Substitutional Ca on the Si sublattice paired with a single Si vacancy in CaSi2 (calcium disilicide) in R-3m, No. 166 was studied in r²SCAN (remark: not checked against measurements; a lower path may exist; may not be converged with the cell's size), where its migration volume (along c) equals 0.2 Å³ and its magnitude of the saddle's imaginary frequency (along c) equals 5.3 THz. Within rev-vdW-DF2, the reaction SiH(CH3)2* → Si(CH3)2* + H* on Ni(111) (remark: not checked against measurements) is found to have a reaction energy (each species adsorbed separately) of -0.23 eV. Within LC-ωPBE-D3(BJ)/SMD//B3LYP-D4 with no outer waters, [Ti(OH)4(H2O)2](aq) + C6H6O ⇌ [Ti(C6H5O)(OH)3(H2O)](aq) + 2 H2O (ligand, in any protonation state: phenolate) (remark: not checked against measurements, and ωB97M-V/SMD's mean absolute error on binding constants is 8.1 log units) is found to have a log10 of the equilibrium constant at 25 °C of 3.0. polar orthorhombic (Pca21) HfO2 with Bi on 6.25% of the cation sites and compensating vacancies on 1.56% of the O sites (stress-free, one quasi-random Hf30Bi2O63 cell, uniform polarization reversal with the polar and spacer layers swapping roles) was studied in r2SCAN+rVV10, where its mean travel of the anions relative to the cations equals 0.540 Å and its effective charge of an anion over its travel equals -1.92 e. the surface reaction Al(C2H5)F(a) → Al(C2H5)(a) + F(a) over RuAl(100) was studied in non-spin-polarized r2SCAN+rVV10//rev-vdW-DF2 in VASP (remark: the same calculation in rev-vdW-DF2 missed its lab check; these minima needn't be the lowest), where its forward barrier from the local minimum just before the transition state equals 0.754 eV and its reverse barrier from the local minimum just after the transition state equals 0.265 eV. Within LDA, HfO2 in the antipolar orthorhombic phase, space group Pbca (No. 61) (clamped to the polar phase's (111) plane at +2% biaxial strain, in its own lowest orientation) (remark: not checked against measurements) is found to have an energy relative to the polar Pca21 film of -9.7 meV per formula unit. wurtzite AlN with B on 8.33% of the cation sites ((0001) film at 0% biaxial strain, one quasi-random Al44B4N48 cell) was studied in r2SCAN+rVV10, where its density equals 3.306 g/cm³, its effective polar phonon frequency (perpendicular to c) equals 674 cm-1 and its effective polar phonon frequency (along c) equals 619 cm-1. The reaction [C2H3O2]* + Ru(C6H6)(chd) → [C2H3O2]Ru(C6H6)* + chd (Ru(C6H6)(chd) = (benzene)(1,3-cyclohexadiene)ruthenium) at a full inhibitor layer of acetic acid (bound by AcOH + OH* → C2H3O2* + H2O; 3.4 per nm²), less one molecule per cell, on amorphous SiO2 film surface with an areal OH density of 4.1/nm² (1.45 nm² cell) was studied in rev-vdW-DF2//r2SCAN+rVV10 (remark: not checked against measurements; from a constrained structure, not a true saddle; one patch of a glass that a learned potential made; the constraint may raise the top; the slab has a lower form; the true top may be higher), where its transition-state energy (relative to the separated reactants) equals 2.39 eV and its activation barrier (from the adsorbed state) equals 3.07 eV.